We ran r2SCAN+rVV10 on a surface Si atom (bonded to 3 Si, and to Ga of the adsorbate; 0.2 Å below the adsorbate-free surface's top heavy atom) beside reacted GaEt3 (split into C4H10Ga (on Si) and C2H5 (on Si)) on pristine p(2×2)-reconstructed Si(100) with buckled dimers (adsorbate coverage of 0.85 per nm²) (remark: other products may be lower) and found that its shortest bond length Si-Si is 2.36 Å, its longest bond length Si-Si is 2.42 Å and its bond length Si-Ga (to the adsorbate) is 2.43 Å.